Task: estimate the PBEsol result for Sr on the Ca site (Sr_Ca) in CaAuIn2 (Cmcm) (substituted fraction x = 1/8).
Answer: substitutional energy 0.06 eV

Task: estimate the PBEsol result for As on the Se site (As_Se) (site 2 of 4) in TlSbSe2 (P1) (substituted fraction x = 1/24) (remark: doubtful).
Answer: substitutional energy 1.47 eV

Task: estimate the PBEsol result for B on the N site (B_N) (next to 5 Sc and 1 Ti) in Sc2TiN3 (I4/mmm) (substituted fraction x = 1/15).
Answer: substitutional energy 4.68 eV

Task: estimate the PBEsol result for Zn substituting for Ga in TiCoPdGa (I-4m2) (1 in 8).
Answer: substitutional energy 0.39 eV

Q: What does r²SCAN+rVV10+SOC give for vanadium on the As site in Cu3AsS4 (P-43m) (substituted fraction x = 1/4)?
A: The substitutional energy is -2.72 eV.

Q: What does HSE06 give for In on the Si site (In_Si) in MgNi2Si2 (I4/mmm) (substituted fraction x = 1/10)?
A: The substitutional energy is 1.41 eV.

Task: estimate the PET-OMat-S+D3(BJ) (machine-learned potential) result for N on the C site (N_C) (5-fold site) in CsNaC2 (Pbcm) (substituted fraction x = 1/16).
Answer: substitutional energy -1.97 eV

Task: estimate the SG4 result for In on the Zn site (In_Zn) in Cd2Zn2S3Se (Amm2) (substituted fraction x = 1/8) (remark: doubtful: it includes the strain energy of another functional's geometry).
Answer: substitutional energy 1.25 eV

Q: What does BEEF-vdW give for In on the Ni site (In_Ni) in B2 nickel monoaluminide (Pm-3m) (substituted fraction x = 1/16) (remark: doubtful)?
A: The substitutional energy is 3.17 eV.

Q: What does PET-MAD-S 1.6 (machine-learned potential) give for P on the Si site (P_Si) in GeSiC (I-4m2) (substituted fraction x = 1/10)?
A: The substitutional energy is 1.06 eV.

Task: estimate the HSE06 result for Fe on the Cu site (Fe_Cu) (6-fold site) in η-carbide-type Ti3Cu3O (substituted fraction x = 1/12) (remark: doubtful).
Answer: substitutional energy -0.67 eV

Task: estimate the r2SCAN result for W on the Ti site (W_Ti) in LaTiAlGe2 (I-4m2) (substituted fraction x = 1/5).
Answer: substitutional energy 1.98 eV